Simulation summary

Calculations on monoclinic (P21/c) HfO2 with K on 6.25% of the cation sites and compensating vacancies on 4.69% of the O sites (stress-free, one quasi-random Hf30K2O61 cell) with r2SCAN+rVV10 yield a mean Bader charge on K atoms of 0.82 e, a mean Bader charge on Hf atoms of 2.71 e and a mean Bader charge on O atoms of -1.36 e.